Computed values

r2SCAN gives Lu2 N1 (R-3m, No. 166) (on the lattice of Sc2N) a N(E) within ~0.2 eV of EF of 0.506 states/eV per atom, a mean carrier speed at the Fermi energy of 4.300 10⁵ m/s, an orientationally averaged unscreened plasma frequency of 4.318 eV, a basal-plane Drude plasma energy ħω_p of 4.863 eV, an unscreened plasma frequency along c of 2.941 eV and a (ρλ)_avg over directions of 12.68 10⁻¹⁶ Ω m².

r2SCAN predicts that Ca1 I1 Na1 Te1 (R3m, No. 160) has a Tr(κL)/3 at 300 K of 1.037 W/m·K, a lattice contribution to the thermal conductivity normal to the c axis at 300 K of 1.234 W/m·K, a c-axis component of the lattice thermal conductivity tensor at 300 K of 0.641 W/m·K and a mean κ_lat of the monoisotopic crystal at T = 300 K of 1.040 W/m·K.